Computed values

Calculations on Rh on Al's site in AuAl2 (Fm-3m) with r²SCAN (remark: not checked against measurements) yield a defect formation energy of dissolved Rh, chemical potentials fixed by bulk Rh and bulk Al of 1.15 eV.

With ωB97M-V/SMD//B3LYP-D4, we obtain for the intermediate in the aqueous cleavage of the Ge-Ge bond of Ge(GeH3)(OH)2-GeH3 (a cluster model of germanium) by water (6 further explicit waters, in pure water, direct path with no adduct; at this point: with the bond broken and a new group on the center) a net atomic charge of the germanium centre from intrinsic atomic orbitals of 1.33 e and a partial charge on the leaving germanium from intrinsic atomic orbital analysis of -0.39 e.